DFT results

1. monoclinic ZrO2 [P21/c], Hf on Zr's site next to La on Zr's site, charge 0, spin 1/2, about C1 symmetry, nucleus: Zr with 7 O at 2.01 to 2.35 Å, 2.12 Å from the atom with the most spin: HSE06 (remark: a lower, rearranged state exists; the isotropic part is numerically unsure by about 3 MHz; the isotropic part lacks core polarization) ⁹¹Zr principal hyperfine coupling constant of smallest magnitude 13.6 MHz, intermediate-magnitude principal value of the ⁹¹Zr hyperfine tensor 15.7 MHz, ⁹¹Zr principal hyperfine coupling constant of largest magnitude 17.3 MHz